## rhombohedral antimony tritelluride, copper interstitial defect (Cu_{i})
DD-RSH-CAM results
remark: a lower state may be missing; this method missed its lab check
highest stable charge state: 1 e
lowest stable net charge: 0.00 e